Computed values

Hf2IrSi2 (100) in Immm, 5.6 Å film by TM (remark: doubtful: it includes the strain energy of another functional's geometry) => surface energy γ 2.8 J m-2
NaMgCuF6 (11-20) in P312, 5.1 Å film by HSE06 hybrid DFT (remark: doubtful: the run may have ended in a false, metastable or unconverged electronic or spin state) => calculated Eg 2.5 eV
Hf2MoPtSi2 in Pmn21, Zr-for-Hf substitution (9-fold site), 1 in 8 by HSE06 hybrid DFT => substitutional energy -0.3 eV
Ta3W4Mo in P4/mmm by DFT (PBEsol) => E_f -0.1 eV/atom
Nb5Ir4Pd in P4/mmm by DFT (PBEsol) (remark: without LO-TO splitting) => highest-frequency Γ mode without LO–TO splitting 233 cm^-1
CaYSc2Se4 in P2/m, neutral Y-on-Ca antisite, 32-atom cell by r2SCAN meta-GGA => N(E) within ~0.4 eV of EF 0.520 states/eV per atom
VRh in P4/mmm, Zr substituting for V, 1 in 16 by PET-OMAD-S (machine-learned potential) => substitutional energy -0.5 eV
Mg2Pb3S4Se in R-3m by optPBE-vdW => calculated smallest valence-to-conduction band gap at the same k-point 1.128 eV